First-principles data

| compound | method | remark | ideal work of separation (W_sep) [J m⁻²] |
|---|---|---|---|
| Fm-3m Cu(110) on Fm-3m Cs2GeF6(110) | r2SCAN+rVV10 | this method failed a lab check: work of separation | 0.375 |